Computed values

wurtzite GaN (space group P63mc), In on Ga's site next to Mn on Ga's site, charge +1, spin 3/2, about C1 symmetry, nucleus: Ga with 4 N at 1.93 to 2.01 Å, 3.18 Å from the atom with the most spin by HSE06 -> quadrupole coupling eQVzz/h of ⁶⁹Ga 17.7 MHz, field-gradient asymmetry η 0.34, net spin on the atom (in its Voronoi cell) 0.007 electrons, net s spin on the atom (in its PAW sphere) 0.003 electrons, net p spin on the atom (in its PAW sphere) 0.005 electrons
beta-Ga2O3 (space group C2/m), Ti on Ga's site, charge 0, spin 1/2, on the Ga site with 6 O at a mean 2.00 Å, about Cs symmetry, nucleus: Ga with 4 O at 1.83 to 1.86 Å, 3.45 Å from the atom with the most spin, mean of 2 alike by DD-PBE0 on HSE06 geometries -> quadrupole coupling eQVzz/h of ⁶⁹Ga 14.7 MHz, net spin on the atom (in its Voronoi cell) 0.001 electrons